Q: What does DFT (LDA) give for hexagonal Ga3PtFe2U3 in #174 (remark: doubtful)?
A: The excess enthalpy over a mechanical mixture of P-62m UPtGa and P-62m UFeGa is -2.781 meV per atom.